orthorhombic CuNd₂CsSe₄ (Cmcm, no. 63), elements: metals
functional: HSE06 hybrid DFT
remark: another defect is cheaper
minimum anti-site pair energy: 2.44 eV

orthorhombic ScZnCsSe₂S (Cmcm, no. 63), elements: metals
functional: r2SCAN meta-GGA
minimum anti-site pair energy: 1.49 eV